Simulation summary

| Compound | Symmetry | Method | Result |
|---|---|---|---|
| orthorhombic Pt3Ni2Cr | #65 | r2SCAN meta-GGA | density of states at the Fermi energy including spin-orbit interaction 0.99 per eV per atom; cohesion energy calculated with SO coupling 4.90 eV atom⁻¹ |
| tetragonal In2Cu2Pt2ZrHf | #115 | r2SCAN meta-GGA | density of states at the Fermi energy including spin-orbit interaction 0.34 per eV per atom |
| trigonal Ga2MoTa3C2 | #156 | r2SCAN meta-GGA | density of states at the Fermi energy including spin-orbit interaction 0.38 per eV per atom |
| trigonal IrMnAgO6 | #163 | r2SCAN meta-GGA | density of states at the Fermi energy including spin-orbit interaction 0.30 per eV per atom |